Calculated properties

InSb-I, Er on In's site; DD-RSH-CAM; Er–Sb nearest-neighbour bond length for charge 0: 2.94 Å; magnitude of the Er displacement from its lattice site for defect charge 0: 0.17 Å